DFT results

Q: What does HSE06 give for a boron–tellurium defect pair (BSi–TeSi) in diamond cubic silicon (charge-state-specific ground-state geometry)?
A: The relaxation volume ΔV_rel of the +1 charge state, Fermi energy at the valence band edge is -3.9 Å³, the Ω_rel for q = +1 with E_F at the conduction-band minimum is -6.8 Å³, the dΔE_f/dε for (001) in-plane biaxial strain (positive in tension), q = +1, ε_F = 0 at the VBM is 30 meV/%, the strain derivative of the defect formation energy for uniaxial stress along [110] (tensile strain positive), charge state +1, E_F at the VBM, minimum over defect orientations is 7 meV/% and the formation energy change per unit tensile strain under [110] uniaxial stress, highest value over orientations, q = +1, E_F at the valence band maximum is 22 meV/%.

Q: What does HSE06 give for iron substituting for hafnium (FeHf) in monoclinic hafnium oxide [#14] (charge-state-specific ground-state geometry) (remark: not checked against measurements)?
A: The relaxation volume ΔV_rel of the -2 charge state, Fermi energy at the valence band edge is 3.0 Å³ and the Ω_rel for q = -2 with E_F at the conduction-band minimum is 2.9 Å³.

Task: estimate the r²SCAN result for fluorine substituting for oxygen (FO) in IGZO (InGaZnO4) [#10] (chemically ordered cations, lowest-energy relaxed structure in each charge state) (remark: not checked against measurements).
Answer: relaxation volume ΔV_rel of the +1 charge state, Fermi energy at the valence band edge 4.2 Å³, Ω_rel for q = +1 with E_F at the conduction-band minimum 7.4 Å³, dΔE_f/dε for (001) in-plane biaxial strain (positive in tension), q = +1, ε_F = 0 at the VBM 38 meV/% and ∂E_form/∂ε for [100] uniaxial loading with free lateral relaxation, tensile strain positive, charge +1, Fermi energy at the VBM 4 meV/%

Task: estimate the DD-r2SCAN result for a fluorine–tungsten defect pair (FO–WHf) in ordered Hf0.5Zr0.5O2 [#7] (ordered alloy, ground-state structure in each charge state) (remark: not checked against measurements).
Answer: relaxation volume ΔV_rel of the +1 charge state, Fermi energy at the valence band edge -1.9 Å³ and Ω_rel for q = +1 with E_F at the conduction-band minimum 0.2 Å³